compound; symmetry; system; functional; remark; result
LaRuIrP2; P4/nmm; (100) surface, 8.4 Å film; hybrid DFT (HSE06); -; computed electronic band gap 0.0 eV
ZrTiSe3Te; Pm; Sb substituting for Te (next to 2 Ti and 1 Zr), 1 in 4; HSE06+D3(BJ); -; DOS near E_F (about ±0.4 eV) 0.207 states/eV per atom
ZrLaGe; P4/nmm; neutral La interstitial, 24 atoms per supercell; r2SCAN+D3(BJ)+SOC; -; DOS near E_F (about ±0.4 eV) 0.863 states/eV per atom
Al3Sc5; I4/mmm; (1 0 0) face, thickness t = 6.5 Å; DFT (r2SCAN); -; DOS near E_F (about ±0.2 eV) 1.374 states/eV per atom
AlPd4Ca2Ge3; P-4m2; substitutional Pb on the Al site, 1 in every 4 substituted; AM05; doubtful: it includes the strain energy of another functional's geometry; ΔE_sub 1.2 eV
LaIr2GeP; P4/nmm; (100) surface, 4.1 Å film; PET-OMat-S (machine-learned potential); -; specific surface energy 1.0 J/m^2
AlIn3P3Sb; Pm; substitutional As on the Sb site, 1 in every 4 substituted; DFT (r2SCAN); -; "a-axis length 7.253 Å; b-axis length 4.182 Å; lattice parameter c 7.292 Å; average bond length at the dopant site (4 nearest neighbors) 2.563 Å; lattice volume change on a per-atom basis -1.522 %"
Rb2As3; Fmmm; neutral Rb vacancy (10-fold site), 30-atom cell; WC; doubtful; "total magnetization of the cell 0.231 μ_B; largest local spin magnetic moment μ_spin 0.039 μ_B"
Zn2HgTe3; I-4m2; (1 0 0) face, thickness t = 4.4 Å; PET-MAD-S 1.6 (machine-learned potential); -; specific surface energy 0.2 J/m^2
gadolinium digermanate; C2/m; (1 1 0) face, thickness t = 11.1 Å; DFT (r2SCAN); -; largest local spin magnetic moment μ_spin 6.752 μ_B
GaCuTa4; I422; neutral Cu-site vacancy, 24-atom simulation cell, with respect to the elemental phases; r2SCAN+SOC; doubtful: it includes the strain energy of another functional's geometry; defect formation energy 2.4 eV
Zr3S2Se3Te; -; 2D form; DFT (r2SCAN); -; conduction band minimum below the vacuum level 5.1 eV
WC-type niobium(III) nitride; P-6m2; substitutional Cr on the Nb site, 1 in every 18 substituted; MACE-MPA-0 (machine-learned potential); -; ΔE_sub 1.9 eV
SrHOBr; P63mc; (11-20) surface, 4.1 Å film; r2SCAN+D3(BJ); -; IP 6.4 eV
Ge2BiSbS2Te3; Cm; -; r2SCAN+rVV10; doubtful: it includes the strain energy of another functional's geometry; formation enthalpy -0.1 eV/atom
BaPtGa3; I4mm; (100) surface, 6.7 Å film; r2SCAN+D3(BJ)+SOC; -; vacuum work function 3.5 eV
AgCu3Sc4O8; R-3m; -; hybrid DFT (HSE06); -; computed electronic band gap 3.6 eV
ZnCo2Si; P4/mmm; (1 1 0) face, thickness t = 3.8 Å; optPBE-vdW; -; DOS near E_F (about ±0.2 eV) 1.253 states/eV per atom
Mg8Bi; I4/mmm; (100) surface, 9.7 Å film; DFT (r2SCAN); -; vacuum work function 3.6 eV
NiCr4V5; P4/mmm; (1 1 0) face, thickness t = 8.2 Å; PET-OMAD-S (machine-learned potential); -; specific surface energy 2.8 J/m^2
La2Sb; P4/nmm; -; hybrid DFT (HSE06); -; DOS near E_F (about ±0.4 eV) 0.820 states/eV per atom
ZrAu2Ga; -; (110) film, about 9 Å thick, with Cu for the outermost Au; DFT (PBEsol); -; vacuum work function 4.4 eV
Cu4IrTa; F-43m; -; DFT (PBEsol); -; mean atomic volume 12 Å³ per atom
NiNbGe; I4/mmm; (0 0 1) face, thickness t = 6.4 Å; HSEsol; -; computed electronic band gap 0.0 eV
alpha-ditantalum carbide; -; substitutional Ce on the Ta site, 1 in every 18 substituted; HISS; -; DOS near E_F (about ±0.4 eV) 0.218 states/eV per atom
Ga6Te5Se; -; 2D form; DFT (r2SCAN); -; "a-axis length 4.049 Å; b-axis length 23.39 Å; thickness between the outermost atoms 5.216 Å"
WTa2N3; P3; substitutional Hf on the W site, 1 in every 6 substituted; DFT (r2SCAN); -; "a-axis length 5.185 Å; lattice parameter c 2.904 Å; average bond length at the dopant site (6 nearest neighbors) 2.198 Å; lattice volume change on a per-atom basis 0.698 %"
PtCo3Fe; P2_1/m; -; PET-OMat-S (machine-learned potential); -; "Voigt–Reuss–Hill shear modulus 74.06 GPa; E_Hill 194.9 GPa; Poisson's ratio ν_H in the Hill approximation 0.316; isotropic aggregate V_P 4.851 km/s; S-wave velocity of the polycrystalline material 2.516 km/s; Debye temperature derived from elastic moduli 364.8 K"
AuMgSr; Pnma; (0 0 1) face, thickness t = 17.8 Å; hybrid DFT (HSE06); doubtful: it includes the strain energy of another functional's geometry; specific surface energy 0.6 J/m^2
chalcopyrite CdSnP2; I-42d; Sc substituting for Cd, 1 in 8; MACE-MPA-0 (machine-learned potential); -; ΔE_sub -1.3 eV
CsTlTeSe2; C2/m; (010) surface, 8.1 Å film; MS1; doubtful: it includes the strain energy of another functional's geometry; specific surface energy 0.2 J/m^2
BaCaPb; Pnma; -; DFT (r2SCAN); -; formation enthalpy -0.8 eV/atom